Calculated properties

At the r2SCAN meta-GGA level, ZnNi3Ca2 (space group #194) shows a 3d-projected local density of states at the Fermi level per eV per calcium atom of 0.40, a 3d-projected local density of states at the Fermi level per eV per nickel atom of 0.57 and a 3d-projected local density of states at the Fermi level per eV per zinc atom of 0.010.
At the HSE06 hybrid DFT level, RbBiMo2O8 (space group P21/c) shows a calculated minimum direct energy gap of 4.06 eV, a calculated SOC-corrected band gap of 3.75 eV and a calculated lowest direct bandgap including spin-orbit interaction of 3.75 eV.
At the r2SCAN meta-GGA level, La4AuGa (space group P21/m) shows a minimum La–Au interatomic distance of 3.00 Å, a minimum La–Ga interatomic distance of 3.09 Å and a distance between nearest lanthanum atoms of 3.18 Å.
According to r2SCAN meta-GGA, PtCuSbSe3 (space group #19) has a cell volume per atom of 22 Å^3/atom.
At the r2SCAN+U+rVV10 level, MoCr2O8 (space group #8) shows a bulk modulus K of 67 GPa.
At the r2SCAN+rVV10 level, KCuZrTeS2 (space group Cmcm) shows a DOS at EF with SOC of 0.08 per eV per atom.
According to r2SCAN+U, Mg3Mn5O4(BO3)4 (space group P1) has a C45 of 0.4 GPa, a C46 of -1.5 GPa and a C56 of 0.2 GPa.
According to r2SCAN meta-GGA, Y3ZnAl2 (space group P-3m1) has a mean imaginary dielectric constant ε₂ due to interband transitions at wavelengths of 800 to 2500 nm of 16.
At the r2SCAN+rVV10 level, Tl6Cs11Cl29 (space group #12) shows an electron effective mass along b of 0.47 m_e and a c-axis electron effective mass of 0.60 m_e.
According to r2SCAN+rVV10, Cs2LaInCl6 (space group P21/c) has a minimum La–Cl interatomic distance of 2.78 Å, a minimum In–Cl interatomic distance of 3.07 Å and a minimum Cs–Cl interatomic distance of 3.46 Å.
According to r2SCAN meta-GGA, Bi2AlZr3Hf3 (space group #189) has a DOS at EF with SOC of 0.20 per eV per atom.
At the HSE06 hybrid DFT level, Nb2La3N5Se2 (space group #139) shows a calculated minimum direct energy gap of 0.47 eV, a calculated SOC-corrected band gap of 0.33 eV and a calculated lowest direct bandgap including spin-orbit interaction of 0.33 eV.